DFT results

CuO (R3m) by rSCAN -> electronic DOS in a window of about ±0.2 eV centered on the Fermi energy 1.153 states/eV per atom
Zr2Si3Ge (No. 38) by DFT (PBEsol) -> electronic DOS in a window of about ±0.2 eV centered on the Fermi energy 0.232 states/eV per atom
Nb3BC3 (Imm2) by r2SCAN+SOC -> electronic DOS in a window of about ±0.2 eV centered on the Fermi energy 0.356 states/eV per atom
WPt4 (No. 87), (110) in-plane biaxial strain of +2.4% by r2SCAN meta-GGA -> electronic DOS in a window of about ±0.2 eV centered on the Fermi energy 0.823 states/eV per atom, total energy per atom referenced to zero strain 20.73 meV per atom, half-trace of the in-plane stress tensor (compression negative) 8.777 GPa